First-principles data

GGA-PBEsol gives Co1 Ni1 W4 (space group R$\bar{3}$m) (under 6 GPa pressure) a cell volume per atom of 15.1 Å³ per atom. GGA-PBE predicts that MgBeS4 (space group P21/c) has a cell volume per atom of 16.6 Å³ per atom. vdW-DF2 gives Mg1 O4 Zn3 (space group Cm) a cell volume per atom of 13.0 Å³ per atom. MACE-MPA-0 (machine-learned potential) gives Hg1 S2 Zn1 (space group P3m1) a cell volume per atom of 23.4 Å³ per atom. EAM (force field) gives Co1 Fe1 Ni2 (space group R3m) (under 3 GPa pressure) a cell volume per atom of 11.1 Å³ per atom. rev-vdW-DF2 gives TiMoSTe3 (space group P3m1) a cell volume per atom of 24.3 Å³ per atom. BLYP predicts that Ag1 B2 Li1 Si2 (space group P$\bar{3}$m1) (under 6 GPa pressure) has a cell volume per atom of 13.5 Å³ per atom. rev-vdW-DF2 predicts that S7 Se1 Sn3 V1 (space group P3m1) ((0001)-plane biaxial strain: +1%) has a cell volume per atom of 22.4 Å³ per atom.